{"compound": "TiPd8Al2", "space_group": "Immm", "method": "r2SCAN", "unsigned quadrupole coupling constant (QCC) of Al [MHz]": 3.07, "highest nuclear quadrupole resonance frequency of aluminum [MHz]": 0.870}
{"compound": "SnNbTi2N", "space_group": "Cmcm, #63", "method": "r2SCAN", "unsigned quadrupole coupling constant (QCC) of N [MHz]": 0.414, "highest nuclear quadrupole resonance frequency of nitrogen [MHz]": 0.378}
{"compound": "Cs2TiOF4", "space_group": "Cmcm", "method": "r2SCAN", "unsigned quadrupole coupling constant (QCC) of O [MHz]": 0.557, "highest nuclear quadrupole resonance frequency of oxygen [MHz]": 0.162, "V_zz(F) [×10²¹ V/m²]": 4.54, "asymmetry parameter of the electric field gradient at F": 0.17}
{"compound": "Ca2OClF", "space_group": "C2/m, #12", "method": "r2SCAN", "unsigned quadrupole coupling constant (QCC) of Cl [MHz]": 2.98, "highest nuclear quadrupole resonance frequency of chlorine [MHz]": 1.51, "V_zz(F) [×10²¹ V/m²]": -1.70, "asymmetry parameter of the electric field gradient at F": 0.32}
{"compound": "C7H5Br2NO", "space_group": "P2_12_12_1, #19", "method": "r²SCAN+rVV10", "unsigned quadrupole coupling constant (QCC) of N [MHz]": 3.89, "highest nuclear quadrupole resonance frequency of nitrogen [MHz]": 3.33}
{"compound": "SnInSr2O6", "space_group": "P2_1/c, #14", "method": "r2SCAN", "unsigned quadrupole coupling constant (QCC) of In [MHz]": 24.8, "highest nuclear quadrupole resonance frequency of indium [MHz]": 4.07, "V_zz(Sn) [×10²¹ V/m²]": 1.31, "asymmetry parameter of the electric field gradient at Sn": 0.18}
{"compound": "TcBa2LiN4", "space_group": "P2_1/m, #11", "method": "r2SCAN", "unsigned quadrupole coupling constant (QCC) of Tc [MHz]": 4.55, "highest nuclear quadrupole resonance frequency of technetium [MHz]": 0.728}
{"compound": "Fe2Ba2LiN3", "space_group": "C2/c, #15", "method": "r2SCAN", "unsigned quadrupole coupling constant (QCC) of Ba [MHz]": 61.7, "highest nuclear quadrupole resonance frequency of barium [MHz]": 31.3, "V_zz(Fe) [×10²¹ V/m²]": 9.76, "asymmetry parameter of the electric field gradient at Fe": 0.72}
{"compound": "Hf2ZrS6", "space_group": "C2/m", "method": "r²SCAN+rVV10", "unsigned quadrupole coupling constant (QCC) of Zr [MHz]": 2.79, "highest nuclear quadrupole resonance frequency of zirconium [MHz]": 0.825}
{"compound": "CaScNi2Al4", "space_group": "Amm2", "method": "r2SCAN", "unsigned quadrupole coupling constant (QCC) of Sc [MHz]": 20.5, "highest nuclear quadrupole resonance frequency of scandium [MHz]": 4.15}
{"compound": "Zn2SrCl6", "space_group": "C2/c, #15", "method": "r²SCAN+rVV10", "unsigned quadrupole coupling constant (QCC) of Zn [MHz]": 14.1, "highest nuclear quadrupole resonance frequency of zinc [MHz]": 4.13}
{"compound": "Zn3RuSc10", "space_group": "P6_3/mmc, #194", "method": "r2SCAN", "unsigned quadrupole coupling constant (QCC) of Zn [MHz]": 7.95, "highest nuclear quadrupole resonance frequency of zinc [MHz]": 2.32}